Simulation summary

With HSE06, we obtain for a boron-on-magnesium substitution (BMg) in MgO (charge 0, spin 1/2, about C3v symmetry, nucleus: Mg with 6 O at 2.05 to 2.38 Å, 3.89 Å from the atom with the most spin, mean of 3 alike) (remark: the isotropic part lacks core polarization) a ²⁵Mg HFC principal component A<sub>ii</sub> (smallest in magnitude) of -2.59 MHz, a ²⁵Mg HFC principal component A<sub>ii</sub> (middle in magnitude) of -2.60 MHz and a principal value of A(²⁵Mg) with the greatest magnitude of -3.12 MHz.